{"compound": "ordered Cd₀.₇₅Hg₀.₂₅SbAs", "space_group": "R3m", "system": "+4.5% (0001) biaxial strain, out-of-plane dimension fixed", "method": "DFT-PBEsol", "remark": "doubtful", "ΔE vs. the undeformed cell [meV atom⁻¹]": 28.32}
{"compound": "CdO", "space_group": "Fm-3m", "system": "+2.4% biaxial strain in the (001) plane, other dimensions held", "method": "HISS", "ΔE vs. the undeformed cell [meV atom⁻¹]": 14.67, "average of the two in-plane principal stresses (tension taken as positive) [GPa]": 7.116}
{"compound": "4H-ZnS", "space_group": "P63mc", "system": "-2.4% uniaxial strain along [11-20]", "method": "AM05", "ΔE vs. the undeformed cell [meV atom⁻¹]": 3.512, "stress along the uniaxial loading direction (positive for tension) [GPa]": -2.373}
{"compound": "CuAgZnSiSTe3", "space_group": "P1", "system": "+1.6% biaxial strain in the (001) plane", "method": "MACE-MPA-0 (machine-learned potential)", "ΔE vs. the undeformed cell [meV atom⁻¹]": 1.933, "average of the two in-plane principal stresses (tension taken as positive) [GPa]": 0.711}